{"formula": "rhombohedral ordered Mg₀.₂Zn₀.₈S₀.₂Se₀.₈", "sg": "R3m", "case": "Bi dopant on a Zn site (site 2 of 4), 1 in 12", "xc": "PBEsol", "ΔE_sub [eV]": 2.24}
{"formula": "WMoC", "sg": "P21212", "case": "(001) surface, 18.1 Å film", "xc": "PBEsol", "DOS near EF (about ±0.2 eV) [states/eV per atom]": 0.582}
{"formula": "orthorhombic HfSiO₄ (hafnium silicate)", "sg": "Cmmm", "case": "(0 1 0) slab, 13.0 Å film", "xc": "BLYP", "CBM depth below vacuum [eV]": 5.50}
{"formula": "rhombohedral Ga₂NP", "sg": "R3m", "case": "neutral P on the N site, 28-atom cell, from the pure elements", "xc": "PBEsol", "formation enthalpy [eV]": -0.45}